Calculated properties

r²SCAN predicts that a pair of Te_Zr and Zr_Te antisite defects in Zr5Te4 (I4/m) (charge: 0) has an E_f (close antisite pair) of 3.82 eV.
r2SCAN+rVV10 gives As and Ge on each other's sites in chalcopyrite CdGeAs2 (I-42d) (charge: 0) an E_f (close antisite pair) of 1.31 eV.
r2SCAN+rVV10 predicts that a pair of Si_Te and Te_Si antisite defects in 1T-SiTe2 (P-3m1) (charge: 0) (remark: ends as another defect, in which an exchanged atom lies far from the site that it was given) has an E_f (close antisite pair) of 1.63 eV.
r2SCAN+rVV10 gives a pair of Hf_La and La_Hf antisite defects in Bi5HfLa3 (P63/mcm) (charge: 0) an E_f (close antisite pair) of 2.68 eV.
r²SCAN gives a pair of Ag_Ba and Ba_Ag antisite defects in Ag2Ba (P6/mmm) (charge: 0) an E_f (close antisite pair) of 3.13 eV.
r²SCAN predicts that a pair of Ag_Ga and Ga_Ag antisite defects in chalcopyrite GaAgS2 (I-42d) (charge: 0) has an E_f (close antisite pair) of 1.85 eV.
r²SCAN predicts that a pair of Ba_Ga and Ga_Ba antisite defects in Ga4BaO7 (P63/m) (charge: 0) has an E_f (close antisite pair) of 7.86 eV.
r²SCAN predicts that a pair of B_Ca and Ca_B antisite defects in CaB2C2 (I4/mcm) (charge: 0) (remark: ends as another defect, in which an exchanged atom lies far from the site that it was given) has an E_f (close antisite pair) of 9.73 eV.
r²SCAN predicts that a pair of Au_In and In_Au antisite defects in InAu2Tb (Fm-3m) (charge: 0) has an E_f (close antisite pair) of 1.04 eV.
r2SCAN+U predicts that a pair of Bi_Fe and Fe_Bi antisite defects in Fe2Bi5O12 (C2/m) (charge: 0) (remark: Another defect let the crystal relax to a form that is 2 meV per atom lower, so the crystal is unstable at 0 K, and these numbers are for the undistorted form) has an E_f (close antisite pair) of 0.48 eV.
r²SCAN predicts that a pair of Fe_Ge and Ge_Fe antisite defects in Fe6ScGe4 (R-3m) (charge: 0) has an E_f (close antisite pair) of 2.04 eV.
r2SCAN+rVV10 gives a pair of Sc_Se and Se_Sc antisite defects in ScSe5 (Cmcm) (charge: 0) (remark: Another defect let the crystal relax to a form that is 7 meV per atom lower, so the crystal may be unstable, though in a metal so small a gain may come from the sampling of k-points) an E_f (close antisite pair) of 1.00 eV.
r²SCAN predicts that a pair of Sn_Zn and Zn_Sn antisite defects in inverse spinel SnZn2O4 (P4122) (charge: 0) has an E_f (close antisite pair) of 0.85 eV.
r²SCAN gives a pair of In_Pd and Pd_In antisite defects in InZrPd2 (Fm-3m) (charge: 0) an E_f (close antisite pair) of 1.59 eV.
r²SCAN gives a pair of N_S and S_N antisite defects in Zn4P6N12S (I-43m) (charge: 0) an E_f (close antisite pair) of 4.97 eV.
r2SCAN+rVV10 gives Al and Au on each other's sites in AuAl5Te8 (P-42m) (charge: 0) an E_f (close antisite pair) of -0.07 eV.